Computed values

formula	system	method	remark	core-level Zr 3d5/2 binding-energy shift (relative to the substrate's own line) [eV]
ZrO2(-111) (monoclinic, clean surface)	surface Zr atom (bonded to 6 O, and to Cl of the adsorbate; 0.8 Å below the adsorbate-free surface's top heavy atom; one of 2 alike) beside reacted SiMe3Cl (split into C3H9Si (on O) and Cl (on Zr)), adsorption density 0.75 nm⁻²	HSE06 ΔSCF on r2SCAN+rVV10 geometries	its lab check passed, but had no case like this; other products may be lower; less sure for a transition metal in a compound	-0.05